First-principles data

According to LDA, lithium gallium oxide (LiGaO2) (P4/mmm) has a volumetric mass density of 5.651 g/cc, a mean nearest-neighbour distance of 1.885 Å, a unit-cell edge length a of 2.911 Å, a unit cell dimension c of 3.769 Å and a shortest Ga nearest-neighbor distance of 1.885 Å. As measured, LiGaO2 (orthorhombic, class 2mm, Pna21) has a density of 4.19 g/cm³. At the TPSS level, rocksalt europium monosulfide (uniaxial [111] strain of -1.6%) shows a computed E_gap of 0.00 eV. Experiment gives unstrained EuS (Fm-3m) a band gap of 1.65 eV. At the PBE level, NiTeSe (P3m1) (uniaxial [0001] strain of +2%) shows a computed E_gap of 0.00 eV. According to PBEsol, NbTiO4 (Pca21) (biaxially strained by -2.4% in the (100) plane) (remark: doubtful) has a density of electronic states g(E) within roughly 0.4 eV on either side of the Fermi level of 0.517 states/eV per atom and a spin polarization near the Fermi level of 31.28 %.